First-principles data

1. Cs2SBr3I3 (space group R3m): LAK calculated energy band gap 1.16 eV